## zinc sulphide in P3m1, -2% biaxial strain parallel to (11-20)
r²SCAN+rVV10 results
elastic strain energy: 6.985 meV per atom
mean in-plane stress σ_∥ (positive = tensile): -2.889 GPa

## Ge7Si in Cm, under +2.25% shear between [100] and [010]
GFN1-xTB (tight binding) results
elastic strain energy: 1.147 meV per atom
shear component of the stress tensor: 0.678 GPa

## InAl3P3Sb in Pmm2, ε_biax = +3% in the (001) plane, all other strains zero
r²SCAN+rVV10 results
elastic strain energy: 21.30 meV per atom
mean in-plane stress σ_∥ (positive = tensile): 4.541 GPa

## GeSi7 in P-43m, +2.4% strain applied along the [111] axis
Tersoff (force field) results
elastic strain energy: 5.982 meV per atom
axial stress under uniaxial loading (tensile positive): 3.923 GPa

## NiCu2 in P-3m1, +1.5% uniaxial strain along [11-20]
CHGNet 0.3.0 (machine-learned potential) results
elastic strain energy: 0.981 meV per atom
axial stress under uniaxial loading (tensile positive): 1.727 GPa

## Zn3Cd2In2S8 in F222, -2.4% biaxial strain in the (001) plane
r²SCAN+SOC results
elastic strain energy: 6.049 meV per atom
mean in-plane stress σ_∥ (positive = tensile): -1.796 GPa

## Sc6AlN7 (scandium aluminum nitride) in Immm, -0.8% biaxial strain parallel to (001)
r²SCAN results
elastic strain energy: 2.248 meV per atom
mean in-plane stress σ_∥ (positive = tensile): -4.160 GPa

## Sn3SiGe4 in Cm, +3% uniaxial strain along [001]
PET-OMat-S (machine-learned potential) results
elastic strain energy: 5.125 meV per atom
axial stress under uniaxial loading (tensile positive): 1.976 GPa

## MgSbO2F in P2_1/m, +2% strain applied along the [001] axis
DFT-LDA results
elastic strain energy: 1.356 meV per atom
axial stress under uniaxial loading (tensile positive): 1.805 GPa

## LiSnAs (lithium tin arsenide) in R-3m, -3% biaxial strain parallel to (10-10)
r²SCAN results
elastic strain energy: 10.61 meV per atom
mean in-plane stress σ_∥ (positive = tensile): -2.638 GPa

## scheelite-type barium tungstate in I4_1/a, -3% biaxial strain parallel to (001)
PET-MAD-S 1.6 (machine-learned potential) results
elastic strain energy: 10.78 meV per atom
mean in-plane stress σ_∥ (positive = tensile): -3.520 GPa

## wurtzite boron nitride, under +1.5% shear between [11-20] and [1-100]
PET-OMat-S (machine-learned potential) results
elastic strain energy: 1.557 meV per atom
shear component of the stress tensor: 5.660 GPa

## BaLuO6I in P312, +1% biaxial strain parallel to (0001)
GGA-PBEsol results
elastic strain energy: 2.132 meV per atom
mean in-plane stress σ_∥ (positive = tensile): 2.085 GPa

## CaBi2HfO6 (calcium bismuth hafnium oxide) in R3, -2.4% biaxial strain parallel to (0001)
MACE-MPA-0 (machine-learned potential) results
elastic strain energy: 12.81 meV per atom
mean in-plane stress σ_∥ (positive = tensile): -5.637 GPa

## Ga5P3Sb2 in R3m, +3% biaxial strain in the (11-20) plane
GGA-PBEsol results
elastic strain energy: 17.63 meV per atom
mean in-plane stress σ_∥ (positive = tensile): 3.771 GPa

## MgCdZn3S5 in R3m, -1% biaxial strain in the (0001) plane
PET-OMat-S (machine-learned potential) results
elastic strain energy: 1.632 meV per atom
mean in-plane stress σ_∥ (positive = tensile): -1.216 GPa

## Ti2Pt2GeSi in R3m, -0.75% strain applied along the [0001] axis
r²SCAN results
elastic strain energy: 0.772 meV per atom
axial stress under uniaxial loading (tensile positive): -1.823 GPa

## zinc-blende GaN in F-43m, -2.4% biaxial strain in the (001) plane
WC results
elastic strain energy: 11.71 meV per atom
mean in-plane stress σ_∥ (positive = tensile): -6.505 GPa

## strontium orthogermanate in I4/mmm, ε_biax = +1.5% in the (001) plane, all other strains zero
PET-MAD-S 1.6 (machine-learned potential) results
elastic strain energy: 4.870 meV per atom
mean in-plane stress σ_∥ (positive = tensile): 3.841 GPa

## Bi4SOSe2Cl4 in Cm, +1.5% strain applied along the [001] axis
DFT-LDA results
elastic strain energy: 0.474 meV per atom
axial stress under uniaxial loading (tensile positive): 0.419 GPa

## Sr2Sc3InO8 (strontium scandium indium oxide) in Cm, +2.25% biaxial strain parallel to (100)
r²SCAN+SOC results
elastic strain energy: 10.61 meV per atom
mean in-plane stress σ_∥ (positive = tensile): 5.741 GPa

## Au2HgSiS3Te in Cm, +0.75% biaxial strain parallel to (001)
SCAN+rVV10 results
elastic strain energy: 0.364 meV per atom
mean in-plane stress σ_∥ (positive = tensile): 0.231 GPa

## CaMg5Se6 in C2/m, +0.5% biaxial strain in the (100) plane
SevenNet-l3i5+D3(BJ) (machine-learned potential) results
elastic strain energy: 0.385 meV per atom
mean in-plane stress σ_∥ (positive = tensile): 0.581 GPa

## bismuth oxyselenide in I4/mmm, -1.5% biaxial strain parallel to (110)
WC results
elastic strain energy: 4.881 meV per atom
mean in-plane stress σ_∥ (positive = tensile): -2.845 GPa

## WMo2S2Se4 in Cm, +2.4% strain applied along the [010] axis
GFN1-xTB (tight binding) results
elastic strain energy: 4.603 meV per atom
axial stress under uniaxial loading (tensile positive): 3.208 GPa

## fergusonite lanthanum niobate, +0.8% strain applied along the [001] axis
SevenNet-0 (machine-learned potential) results
remark: doubtful
elastic strain energy: 0.175 meV per atom
axial stress under uniaxial loading (tensile positive): 0.502 GPa

## Ge2Sn3 in R3m, +1.5% biaxial strain parallel to (0001)
HSE results
elastic strain energy: 5.354 meV per atom
mean in-plane stress σ_∥ (positive = tensile): 1.560 GPa

## zinc silicon nitride in R-3m, +1% strain applied along the [11-20] axis
DFT-LDA results
elastic strain energy: 1.325 meV per atom
axial stress under uniaxial loading (tensile positive): 5.004 GPa

## BaSrCuO2Se in I4/mmm, +1.5% biaxial strain in the (001) plane, other dimensions held
PET-MAD-S 1.6 (machine-learned potential) results
elastic strain energy: 5.765 meV per atom
mean in-plane stress σ_∥ (positive = tensile): 3.144 GPa

## MgMoN2 in P63/mmc, -2% uniaxial strain along [0001]
TM results
elastic strain energy: 6.438 meV per atom
axial stress under uniaxial loading (tensile positive): -10.49 GPa

## beta-mercuric sulfide in F-43m, +3% biaxial strain parallel to (001)
GGA-PBEsol results
elastic strain energy: 5.522 meV per atom
mean in-plane stress σ_∥ (positive = tensile): 1.180 GPa

## mercury(II) molybdate in C2/c, +1.6% strain applied along the [100] axis
GGA-PBEsol results
elastic strain energy: 1.519 meV per atom
axial stress under uniaxial loading (tensile positive): 2.283 GPa